According to r²SCAN shifted to the HSE06 gap, Pm2GaSbO7 (Imma) has a static index of refraction (electronic only) of 1.98, a high-frequency dielectric constant of 3.93, a refractive index at a wavelength of 589 nm of 2.02, a birefringence in the long-wavelength limit of 0.027, a refractive-index anisotropy at 589 nm of 0.029 and an Abbe number Vd of 39.
According to r²SCAN with spin–orbit coupling, C30H28S2 (P-1) has a spin splitting of the valence band of 0.00 meV, a valence-band spin-splitting constant of 0.00 eV Å, a conduction-band spin splitting of 0.00 meV and a coefficient α of the linear-in-k spin splitting in the conduction band of 0.00 eV Å.